First-principles data

compound  space group  case  theory  result
Y2Ti2O5S2  I4/mmm  -  r²SCAN  surface energy of the most stable (001) termination 0.328 J/m^2
ThRh2Si2  I4/mmm  face: (0 0 1)  r²SCAN  surface energy of the most stable (001) termination 1.44 J/m^2; work function of the most stable (001) termination 3.99 eV
La3Pd4As4  Immm  face: (0 0 1)  r²SCAN  surface energy of the most stable (001) termination 0.47 J/m^2; work function of the most stable (001) termination 4.09 eV
stannite CuZn2InS4  I-42m  -  r2SCAN+rVV10  surface energy of the most stable (001) termination 0.882 J/m^2